We ran r²SCAN on YAg2BiS4 in P2/m and found that its mean Bader basin volume (Ag) is 19.0 Å³, its mean Bader basin volume (Y) is 14.5 Å³, its mean Bader basin volume (Bi) is 21.2 Å³ and its mean Bader basin volume (S) is 25.3 Å³.
When Au2RhSr6N in P21/c is calculated with r²SCAN, the mean Bader basin volume (Sr) is 22.6 Å³, the mean Bader basin volume (Rh) is 45.8 Å³, the mean Bader basin volume (Au) is 47.9 Å³ and the mean Bader basin volume (N) is 23.3 Å³.
We ran r2SCAN+rVV10 on Rb3VTe3Se in R3m and found that its mean Bader basin volume (Rb) is 30.5 Å³, its mean Bader basin volume (V) is 12.4 Å³, its mean Bader basin volume (Te) is 54.9 Å³ and its mean Bader basin volume (Se) is 44.1 Å³.
We ran r²SCAN on Sn3Pd5Ba in Cmcm and found that its mean Bader basin volume (Ba) is 28.1 Å³, its mean Bader basin volume (Pd) is 20.8 Å³ and its mean Bader basin volume (Sn) is 21.0 Å³.
When Zr4O in R-3 is calculated with r²SCAN, the mean Bader basin volume (Zr) is 21.3 Å³ and the mean Bader basin volume (O) is 10.3 Å³.
When Cr8N in P42/mnm is calculated with r²SCAN, the mean Bader basin volume (Cr) is 12.5 Å³ and the mean Bader basin volume (N) is 9.1 Å³.
We ran r2SCAN+rVV10 on C10H22MgN4O16P4 in P-1 and found that its mean Bader basin volume (N) is 12.4 Å³, its mean Bader basin volume (H) is 3.4 Å³, its mean Bader basin volume (Mg) is 4.6 Å³, its mean Bader basin volume (C) is 9.0 Å³, its mean Bader basin volume (P) is 3.5 Å³ and its mean Bader basin volume (O) is 16.8 Å³.
We ran r2SCAN+U on CaWF5 in P21/c and found that its mean Bader basin volume (Ca) is 11.9 Å³, its mean Bader basin volume (W) is 14.9 Å³ and its mean Bader basin volume (F) is 16.1 Å³.
When In2CoSc3Y3 in P-62m is calculated with r²SCAN, the mean Bader basin volume (Y) is 19.3 Å³, the mean Bader basin volume (Sc) is 15.5 Å³, the mean Bader basin volume (Co) is 36.6 Å³ and the mean Bader basin volume (In) is 41.9 Å³.
When PtCoSc4 in C2/c is calculated with r²SCAN, the mean Bader basin volume (Sc) is 13.7 Å³, the mean Bader basin volume (Co) is 25.6 Å³ and the mean Bader basin volume (Pt) is 39.1 Å³.
When Fe8MnTa3 in R3m is calculated with r²SCAN, the mean Bader basin volume (Ta) is 15.2 Å³, the mean Bader basin volume (Mn) is 12.5 Å³ and the mean Bader basin volume (Fe) is 12.6 Å³.
We ran r²SCAN on Zn2Cu2La2CaSi4 in Immm and found that its mean Bader basin volume (Ca) is 14.0 Å³, its mean Bader basin volume (La) is 22.0 Å³, its mean Bader basin volume (Cu) is 18.9 Å³, its mean Bader basin volume (Zn) is 15.2 Å³ and its mean Bader basin volume (Si) is 22.5 Å³.
When BaB4Se7 in Pmn21 is calculated with r²SCAN, the mean Bader basin volume (Ba) is 26.7 Å³, the mean Bader basin volume (B) is 7.0 Å³ and the mean Bader basin volume (Se) is 26.3 Å³.
When WP2O8 in P-3m1 is calculated with r2SCAN+rVV10, the mean Bader basin volume (W) is 8.4 Å³, the mean Bader basin volume (P) is 2.7 Å³ and the mean Bader basin volume (O) is 14.4 Å³.
When Al6AuLa2Ge4 in R-3m is calculated with r²SCAN, the mean Bader basin volume (La) is 23.5 Å³, the mean Bader basin volume (Au) is 39.5 Å³, the mean Bader basin volume (Al) is 9.0 Å³ and the mean Bader basin volume (Ge) is 34.6 Å³.
We ran r²SCAN on CaYCuS3 in P21/m and found that its mean Bader basin volume (Ca) is 13.7 Å³, its mean Bader basin volume (Y) is 14.1 Å³, its mean Bader basin volume (Cu) is 12.7 Å³ and its mean Bader basin volume (S) is 29.1 Å³.